crystal  space group  case  theory  remark  net magnetic moment μ [μB/atom]
FeBr4  I-42m  -  r2SCAN+D3(BJ)  -  0.80
NpPd$_3$ intermetallic  Pm$\bar{3}$m  -  mBEEF  -  0.00
Pd$_2$Cu$_3$Ni$_2$ intermetallic  R3m  -  r2SCAN+rVV10  -  0.21
VAg8  I4/mmm  on the lattice of VPt8  r2SCAN meta-GGA  -  0.38
TaVPt$_4$Ni$_2$ intermetallic  C222  -  r2SCAN meta-GGA  -  0.11
NbFe$_2$Co$_8$ intermetallic  C2/m  +1.8% shear strain between [010] and [100]  HSE06 hybrid DFT  -  1.79
Mn3P  P6322  -  HSE06 hybrid DFT  not the ground state  2.33
Y$_2$PdMn$_3$Sn$_4$ intermetallic  P$\bar{4}$m2  -  HSE12  -  1.36
Fe2Pt3Ni2  I4mm  -  HSE06 hybrid DFT  -  1.32
Fe$_3$Cu$_5$ intermetallic  P2/m  at 16 GPa  HSE06 hybrid DFT  -  0.00
CrHf$_2$NbN$_4$ (chromium hafnium niobium nitride)  C2/m  on the lattice of CrTi2NbN4  DFT (PBEsol)  -  0.09
Co5Mn2  C2/m  on the lattice of Co5Pd2  BEEF-vdW  -  2.07